* D022 TaAl3 (space group I4/mmm): r²SCAN formation energy -0.37 eV/atom; vs expt.: formation enthalpy -26.1 kcal/mol (298 K)
* NaCl-type LaSe: SevenNet-l3i5 (machine-learned potential) formation energy -2.00 eV/atom; vs expt.: formation enthalpy -398.5 kJ/mol (298 K)
* shandite Ni3Sn2S2: GGA-PBE formation energy -0.38 eV/atom
* tetragonal Nb-Ru-Ir compound NbRu2Ir (space group P4/mmm): GGA-PBE formation energy -0.35 eV/atom